Computed values

crystal & space group & functional & remark & result \\
\hline
Ga$_2$CrN$_3$ & C2/m & DFT-HSE06 & - & hole conductivity effective mass (directional harmonic mean) 0.630 mₑ; maximum atom-resolved spin moment 2.667 μB \\
Sn$_2$TiSiO$_6$ & R3 & r2SCAN+rVV10 & doubtful & effective mass of electrons 1.72 mₑ \\
Sr4MgS5 & I4/mmm & DFT-PBEsol & without LO-TO splitting & highest Γ-point phonon frequency 340 cm-1 \\
Ga$_4$AlBN$_6$ & R3 & DFT-HSE06 & - & computed smallest direct gap 4.073 eV \\
Li$_2$MgSnS$_4$ & P2/m & DFT-PBEsol & - & computed band gap 0.49 eV \\
Ba$_2$TiGeO$_6$ & Fm$\bar{3}$m & rigid-ion Morse (force field) & - & polycrystalline longitudinal sound velocity 6.724 km/s; polycrystalline transverse sound velocity 3.731 km/s; Debye temperature from elastic constants 534.4 K \\
Ti$_2$B & R3m & MACE-MPA-0 (machine-learned potential) & - & enthalpy of formation -0.44 eV per atom \\
Pb4SSeTe2 & Pmm2 & MS-B86bl & - & cell volume per atom 31.5 Å³ per atom \\